rev-vdW-DF2 predicts that an adlayer of atomic Cu on Al/Cu-terminated θ-CuAl2(101) (lateral cell area: 1.41 nm²) (remark: the surface itself rearranges) has a Φ at 6.4 adsorbates per nm² of 4.50 eV, an adsorbate Bader charge, averaged over the adlayer, at 6.4 adsorbates/nm² of -1.16 e, a Φ at 23.4 adsorbates per nm² of 5.06 eV and an adsorbate Bader charge, averaged over the adlayer, at 23.4 adsorbates/nm² of -0.51 e. RPBE on rescaled r2SCAN geometries predicts that an unsupported 1.28-nm-thick nanosheet with (001) faces, made of RhSi in Pnma, no. 62 (16 atomic layers, Si termination top and bottom, bulk-truncated d_12(Si–Rh) = 0.93 Å) (remark: this method missed its lab check on elements' work functions) has a WF of 4.62 eV. RPBE on rescaled r2SCAN geometries predicts that an unsupported 0.64-nm-thick nanosheet with (111) faces, made of TaC in Fm-3m, no. 225 (5-atomic-layer slab with two Ta-terminated surfaces) (remark: this method missed its lab check on elements' work functions) has a WF of 4.73 eV. RPBE on rescaled r2SCAN geometries predicts that an unsupported 1.13-nm-thick nanosheet with (110) faces, made of ZrN in Fm-3m, no. 225 (7-layer slab) (remark: this method missed its lab check on elements' work functions) has a WF of 3.24 eV. PBEsol on rescaled r2SCAN geometries gives a free-standing [100] NW (diameter 0.47 nm) of PtAl2 in Fm-3m, no. 225 (modeled as a periodic Al4Pt2 cell of 6 atoms) (remark: this method missed its lab check on elements' work functions) a WF of 4.35 eV. RPBE on rescaled r2SCAN geometries gives a free-standing [111] NW (diameter 0.61 nm) of HfN in Fm-3m, no. 225 (modeled as a periodic Hf10N10 cell of 20 atoms) (remark: this method missed its lab check on elements' work functions; partly reconstructed from the ideal cut; counted from a Fermi level inside its gap) a WF of 3.02 eV. rev-vdW-DF2//r2SCAN+rVV10 predicts that Mo(100) + 1.3 H/nm² (adsorbed on the bare surface) (A = 0.79 nm² per surface cell) (remark: r2SCAN+rVV10 missed its lab check on level shifts; r2SCAN+rVV10's magnetism here may be an artefact) has a surface work function of 4.48 eV and a work function shift with respect to the unmodified surface of 0.12 eV. rev-vdW-DF2 gives adsorbed NO on the Al/Ru-terminated (110) surface of RuAl (lateral cell area: 1.01 nm²) (remark: at best metastable in rev-vdW-DF2) a Φ at 9.9 adsorbates per nm² of 5.48 eV, an adsorbate Bader charge, averaged over the adlayer, at 9.9 adsorbates/nm² of -0.40 e, a Φ at 15.8 adsorbates per nm² of 6.49 eV and an adsorbate Bader charge, averaged over the adlayer, at 15.8 adsorbates/nm² of -0.59 e.